Simulation summary

When charge-compensated Nd-doped tetragonal HfO₂ (P42/nmc) with Nd on 6.25% of cation sites and vacancies on 1.56% of O sites (epitaxial constraint: polar phase (001), biaxial strain -2%, orientation of lowest energy for this phase, 1 SQS, Hf₃₀Nd₂O₆₃) is calculated with r2SCAN+rVV10 (remark: the tetragonal cell is distorted, and is tetragonal only on average), the average Bader charge per Nd atom is 2.21 e.

We ran r2SCAN+rVV10 on polar orthorhombic ZrO₂ (space group 29) with cation-site Nd at 6.25% and compensating O vacancies on 1.56% of the O sublattice (epitaxial constraint: polar phase (111), biaxial strain -2%, orientation of lowest energy for this phase, 1 SQS, Zr₃₀Nd₂O₆₃) and found that its average Bader charge per Nd atom is 2.21 e, its average Bader charge per Zr atom is 2.68 e and its average Bader charge per O atom is -1.35 e.